DFT results

## orthorhombic Al$_3$AcSrO$_7$ [Cmm2]
r²SCAN results
energy of formation: -3.4 eV per atom

## triclinic NaHAt [P$\bar{1}$]
r2SCAN+rVV10 results
energy of formation: -0.8 eV per atom

## SiBiP [P3m1]
r2SCAN+rVV10 results
energy of formation: -0.1 eV per atom

## monoclinic Zn$_{11}$MnSc [C2/m]
r²SCAN results
energy of formation: -0.2 eV per atom

## monoclinic Cr$_2$Sc$_2$C$_3$ [C2/m]
r²SCAN results
energy of formation: -0.4 eV per atom

## monoclinic CsCm$_2$F$_8$ [C2/m]
r²SCAN results
energy of formation: -3.7 eV per atom

## rhombohedral Ag$_6$Pt [R$\bar{3}$m]
r²SCAN results
energy of formation: 0.0 eV per atom

## Ba5(BO3)3Cl [C2221]
r²SCAN results
energy of formation: -3.0 eV per atom

## AuSi [Cmcm]
r²SCAN results
energy of formation: 0.0 eV per atom

## barysilite-type Pb$_3$Si$_2$O$_7$
r²SCAN results
energy of formation: -2.2 eV per atom

## triclinic C$_{16}$H$_{18}$N$_4$Na$_2$O$_{12}$V$_2$ [P$\bar{1}$]
r2SCAN+rVV10 results
energy of formation: -0.7 eV per atom

## tetragonal TiZr$_4$HfSc$_2$ [P4/mmm]
r²SCAN results
energy of formation: 0.1 eV per atom

## trigonal Ni$_2$BaRb$_3$F$_9$ [P$\bar{3}$m1]
r2SCAN+U results
energy of formation: -2.9 eV per atom

## orthorhombic MnTa$_5$ [Cmmm]
r²SCAN results
energy of formation: 0.0 eV per atom

## Mo6GaAl [Pm-3]
r²SCAN results
energy of formation: -0.2 eV per atom

## orthorhombic MgYbSi [Pnma]
r²SCAN results
energy of formation: -0.5 eV per atom

## tetragonal Rh$_5$CrMg$_2$B$_2$ [P4/mbm]
r²SCAN results
energy of formation: -0.5 eV per atom

## tetragonal AgRu$_2$La$_3$ [P4/mmm]
r²SCAN results
energy of formation: -0.2 eV per atom

## SrMgIn3 [I-4m2]
r²SCAN results
energy of formation: -0.4 eV per atom

## orthorhombic MnCr$_2$GeN [Pmm2]
r²SCAN results
energy of formation: -0.3 eV per atom

## monoclinic Sr$_3$AsN [C2/m]
r2SCAN+rVV10 results
energy of formation: -1.1 eV per atom

## LaCuZnGa2 [I-4m2]
r²SCAN results
energy of formation: -0.5 eV per atom

## monoclinic Mn$_5$AgCl$_{12}$ [C2/m]
r2SCAN+U+rVV10 results
energy of formation: -1.4 eV per atom

## cubic MnCrVSi [F$\bar{4}$3m]
r²SCAN results
energy of formation: -0.4 eV per atom

## triclinic AlInZnTe$_3$Se [P1]
r2SCAN+rVV10 results
energy of formation: -0.6 eV per atom

## monoclinic Mn$_5$FrSe$_8$ [C2/m]
r²SCAN results
energy of formation: -0.9 eV per atom

## FeNi6Pt [P4/mmm]
r²SCAN results
energy of formation: -0.1 eV per atom

## monoclinic Be$_3$(PO$_4$)$_2$ (beryllium phosphate) [C2/c]
r²SCAN results
energy of formation: -2.7 eV per atom

## tetragonal RuNbBaAs$_2$ [I$\bar{4}$m2]
r²SCAN results
energy of formation: -0.8 eV per atom

## triclinic C$_{13}$H$_{16}$I$_2$N$_4$O [P$\bar{1}$]
r2SCAN+rVV10 results
energy of formation: -0.1 eV per atom

## tetragonal Ru$_2$LaSiP [I4mm]
r²SCAN results
energy of formation: -1.1 eV per atom

## monoclinic ErTb$_2$Li$_3$Se$_6$ [C2/m]
r²SCAN results
energy of formation: -2.0 eV per atom